With PBEsol, we obtain for substitutional In solute on the Ru site at the core of a basal-slip ⟨a⟩ edge dislocation in elemental ruthenium in P63/mmc, hexagonal (Burgers vector 1/3⟨11-20⟩, line along ⟨1-100⟩, glide plane (0001), one defect per 9.3 Å of line) a shortest bond length of In at the dislocation core of 2.59 Å, a Löwdin Q(In), core site of -0.68 e, a distance r from the core center, most stable site of 1.8 Å and a ΔV/V (Voronoi) of its most favorable site in the clean core of 8.9 %.
With r2SCAN, we obtain for In on Si's site at the 30° Shockley partial in Si in Fd-3m (Burgers vector 1/6⟨112⟩, line along ⟨110⟩, glide plane (111), core structure: glide set, with its core atoms paired along the line, one defect per 15.4 Å of line) a shortest interatomic distance to In at the core in charge state -1 of 2.52 Å, a Loewdin partial charge of the indium atom at the dislocation core, for overall defect charge -1 of -0.05 e, a distance from the dislocation core center to the most stable site, q = -1 of 3.3 Å and a ΔV/V (Voronoi) of its most favorable site in the clean core (q = -1) of 5.3 %.
With r2SCAN, we obtain for In_Al at the unstable stacking fault along the 1/6[11-2] slip path on (111) in aluminium in Fm-3m, cubic a nearest-neighbour distance of In at the site closest to the fault plane of 2.861 Å, a distance between In and its closest neighboring atom, far from the fault of 2.889 Å and a relaxation volume at a bulk-like site far from the fault plane of 9.6 Å³.
With r2SCAN, we obtain for an extra In atom in hydrogenated amorphous silicon carbonitride (SiCN:H) with 39% H (charge 0, mean over cells' lowest sites) (remark: this method missed its lab check; the glass is a bond-switching model) a dNN of In of 2.48 Å.
Calculations on In replacing Al at a mixed edge–screw threading dislocation with an a+c Burgers vector in aluminium nitride in P63mc, hexagonal (Burgers vector 1/3⟨11-23⟩, line along [0001], glide plane (1-100), lowest core structure found, one defect per 10.0 Å of line) with r2SCAN yield a shortest interatomic distance to In at the core in charge state 0 of 2.17 Å, a Loewdin partial charge of the indium atom at the dislocation core, for overall defect charge 0 of 0.96 e, a distance from the dislocation core center to the most stable site, q = 0 of 3.7 Å and a ΔV/V (Voronoi) of its most favorable site in the clean core (q = 0) of 15.1 %.
Calculations on substitutional In on the Ga site at a pure-edge threading dislocation (b = a) in gallium mononitride in P63mc, hexagonal (Burgers vector 1/3⟨11-20⟩, line along [0001], glide plane (1-100), core structure: 5/7 ring, one defect per 10.4 Å of line) with r2SCAN yield a shortest interatomic distance to In at the core in charge state 0 of 2.16 Å, a Loewdin partial charge of the indium atom at the dislocation core, for overall defect charge 0 of 0.99 e, a distance from the dislocation core center to the most stable site, q = 0 of 3.7 Å and a ΔV/V (Voronoi) of its most favorable site in the clean core (q = 0) of 14.3 %.
With PBEsol, we obtain for indium replacing tungsten at the pure edge (1/2)⟨111⟩ dislocation in wolfram in Im-3m, cubic (Burgers vector 1/2⟨111⟩, line along ⟨112⟩, glide plane (110), one defect per 7.7 Å of line) a distance between In and its closest neighboring atom in the bulk of 2.79 Å and a Löwdin charge of In in the bulk of -0.77 e.
With r2SCAN, we obtain for an extra In atom in amorphous SiOₓ with x = 1.5 (charge 0, mean over cells' lowest sites) (remark: this method missed its lab check; the glass is a bond-switching model) a dNN of In of 2.75 Å.